We ran HSE06 ΔSCF on r2SCAN geometries on a Cu–Ca defect pair (Cu_i–Ca_Hf) in m-hafnium oxide (charge -3, atom: Cu with 4 O at 1.97 to 2.42 Å, 4 Hf at 2.56 to 2.81 Å and 1 Ca at 2.58 Å, part of the defect) (remark: such values missed their lab check, which had only other elements) and found that its Cu 2p BE shift referenced to the copper-on-hafnium defect with charge -3 is 1.79 eV.
When Cl on O's site next to Cl on O's site in Cu2O (Pn-3m) (charge -2, atom: Cu with 1 O at 2.09 Å and 6 Cu at 2.41 to 2.69 Å, bonded to the defect's own Cu) is calculated with PBEsol ΔSCF on r2SCAN geometries (remark: such values missed their lab check, which had only other elements), the Cu 2p core-level binding energy shift from the defect-free crystal is -1.07 eV.